Computed values

interface of Zn$_{0.5625}$Mg$_{0.4375}$S$_{0.6875}$Se$_{0.3125}$ with ZnSe, (001) orientation, at the in-plane lattice constant of ZnSe; HSE06+SOC; conduction band discontinuity ΔE$_c$ (positive if higher in ZnSe): -0.229 eV; valence band discontinuity ΔE$_v$ (positive if higher in Zn$_{0.5625}$Mg$_{0.4375}$S$_{0.6875}$Se$_{0.3125}$): -0.701 eV; calculated bandgap of Zn$_{0.5625}$Mg$_{0.4375}$S$_{0.6875}$Se$_{0.3125}$: 3.253 eV; calculated bandgap of ZnSe: 2.323 eV
interface of LaAl$_{0.5}$In$_{0.5}$O$_3$ with SrSn$_{0.25}$Ti$_{0.75}$O$_3$, (001) orientation, at the in-plane lattice constant of LaAl$_{0.5}$In$_{0.5}$O$_3$; a dielectric-dependent hybrid+SOC (remark: this method failed a lab check: barrier for electrons); conduction band discontinuity ΔE$_c$ (positive if higher in SrSn$_{0.25}$Ti$_{0.75}$O$_3$): -2.515 eV
interface of CdSeTe (Te fraction 0.875) with CdSeTe (Te fraction 0.625), (001) orientation, at the in-plane lattice constant of CdTe; HSE06+SOC; conduction band discontinuity ΔE$_c$ (positive if higher in CdSe$_{0.375}$Te$_{0.625}$): -0.166 eV; valence band discontinuity ΔE$_v$ (positive if higher in CdSe$_{0.125}$Te$_{0.875}$): 0.085 eV; calculated bandgap of CdSe$_{0.125}$Te$_{0.875}$: 1.141 eV; calculated bandgap of CdSe$_{0.375}$Te$_{0.625}$: 1.061 eV
CaZr0.5Hf0.5O3/BaTi0.25Ge0.75O3 on CaZr0.5Hf0.5O3(001); a dielectric-dependent hybrid+SOC (remark: this method failed a lab check: barrier for electrons); conduction band discontinuity ΔE$_c$ (positive if higher in BaTi$_{0.25}$Ge$_{0.75}$O$_3$): -2.795 eV
Al0.8125Ga0.1875N/In0.0625Al0.9375N on AlN(0001); HSE06+SOC; conduction band discontinuity ΔE$_c$ (positive if higher in In$_{0.0625}$Al$_{0.9375}$N): -0.094 eV; calculated bandgap of Al$_{0.8125}$Ga$_{0.1875}$N: 5.180 eV; calculated bandgap of In$_{0.0625}$Al$_{0.9375}$N: 4.974 eV
interface of In$_{0.125}$Ga$_{0.875}$As$_{0.0625}$Sb$_{0.9375}$ with InAs, (001) orientation, at the in-plane lattice constant of InAs; HSE06+SOC; conduction band discontinuity ΔE$_c$ (positive if higher in InAs): -0.738 eV; valence band discontinuity ΔE$_v$ (positive if higher in In$_{0.125}$Ga$_{0.875}$As$_{0.0625}$Sb$_{0.9375}$): 0.612 eV; calculated bandgap of In$_{0.125}$Ga$_{0.875}$As$_{0.0625}$Sb$_{0.9375}$: 0.425 eV; calculated bandgap of InAs: 0.300 eV
interface of InGaN (In fraction 0.1875) with In$_{0.125}$Al$_{0.25}$Ga$_{0.625}$N, (0001) orientation, at the in-plane lattice constant of GaN; HSE06+SOC; conduction band discontinuity ΔE$_c$ (positive if higher in In$_{0.125}$Al$_{0.25}$Ga$_{0.625}$N): 0.453 eV; calculated bandgap of In$_{0.1875}$Ga$_{0.8125}$N: 2.385 eV; calculated bandgap of In$_{0.125}$Al$_{0.25}$Ga$_{0.625}$N: 3.202 eV
β-AlIn0.5Ga0.5O3/β-Al0.5Ga1.5O3 on β-Ga2O3(−201); a dielectric-dependent hybrid+SOC; conduction band discontinuity ΔE$_c$ (positive if higher in β-Al$_{0.5}$Ga$_{1.5}$O$_3$): 0.044 eV; calculated bandgap of β-AlIn$_{0.5}$Ga$_{0.5}$O$_3$: 5.128 eV; calculated bandgap of β-Al$_{0.5}$Ga$_{1.5}$O$_3$: 5.409 eV